Calculations on the Nb-Pt-Zn compound NbPt$_2$Zn$_3$ (P4/mmm, tetragonal) with PBEsol yield a density of electronic states g(E) within roughly 0.2 eV on either side of the Fermi level of 0.323 states/eV per atom, a G$_{VRH}$ of 67.56 GPa, an isotropic Young's modulus in the Voigt–Reuss–Hill (VRH) scheme of 180.6 GPa, an elastic stiffness constant C$_{11}$ of 284.9 GPa, an elastic stiffness constant C$_{12}$ of 121.7 GPa and an elastic stiffness constant C$_{13}$ of 163.6 GPa. Calculations on Na4Ag2Br3Cl3 (Amm2) with PET-OMat-S+D3(BJ) (machine-learned potential) yield a K$_0$ of 31 GPa. With HSE06, we obtain for BaSeI (Immm) (on the lattice of BaTeI) a calculated minimum vertical band gap of 3.127 eV. With optPBE-vdW, we obtain for Fr$_2$MoAgI$_6$ (francium molybdenum silver iodide) (Fm-3m, cubic) a magnetization M of 0.30 μB per atom. Calculations on Ti5VCN5 (P3m1) with SevenNet-0 (machine-learned potential) yield a G$_{VRH}$ of 120.7 GPa, an isotropic Young's modulus in the Voigt–Reuss–Hill (VRH) scheme of 314.0 GPa, an elastic stiffness constant C$_{11}$ of 417.3 GPa, an elastic stiffness constant C$_{12}$ of 169.2 GPa, an elastic stiffness constant C$_{13}$ of 198.1 GPa and an elastic stiffness constant C$_{33}$ of 395.4 GPa. With TM, we obtain for TiGe (titanium germanide) (P6$_3$/mmc, hexagonal) a formation energy per atom of -0.58 eV per atom. Calculations on Br$_2$ITl$_3$ (Immm, orthorhombic) with r²SCAN yield a lowest optical phonon frequency at Γ (imaginary shown as negative) of 20.41 cm-1, an average ε$_∞$ of 4.802 and a n$_∞$ (orientational average) of 2.191. Calculations on rutile O$_2$Sn (+1.2% uniaxial deformation along [100]) with DSH yield a calculated minimum vertical band gap of 4.072 eV. When unstrained O2Sn (P42/mnm) is measured, the band gap is 3.6 eV (bulk). With PET-OMat-S (machine-learned potential), we obtain for the Mg-Rh-Cu compound Mg$_3$Rh$_2$Cu (Cmmm, orthorhombic) a lowest optical phonon frequency at Γ (imaginary shown as negative) of 80.61 cm-1. With PBEsol+DMFT, we obtain for the Lu-Ni-Cu compound LuNi$_3$Cu$_2$ (P6/mmm, hexagonal) a long-time d-shell moment in the paramagnet (maximum over sites) of 0.125 Bohr magnetons, a largest unscreened (instantaneous) d-shell local moment of 1.002 Bohr magnetons and a quasiparticle mass enhancement factor m*/m$_b$ of 1.499. With PBEsol, we obtain for BaSr2Mg (P4/mmm) a density of electronic states g(E) within roughly 0.2 eV on either side of the Fermi level of 1.323 states/eV per atom, a mean Fermi speed of 2.575 10⁵ m/s, a G$_{VRH}$ of 8.26 GPa, an isotropic Young's modulus in the Voigt–Reuss–Hill (VRH) scheme of 20.59 GPa, an elastic stiffness constant C$_{11}$ of 25.37 GPa and an elastic stiffness constant C$_{12}$ of 2.58 GPa. Calculations on the Zr-Ta-Cu compound Zr$_2$Ta$_2$Cu (I4/mmm, tetragonal) with TM yield a density of electronic states g(E) within roughly 0.2 eV on either side of the Fermi level of 1.156 states/eV per atom.